r2SCAN+SOC gives ordered Hf2.5Zr0.5CP in No. 38 (-1.5% biaxial strain in the (100) plane) a D(E) averaged from about 0.2 eV below to about 0.2 eV above EF of 0.318 states/eV per atom.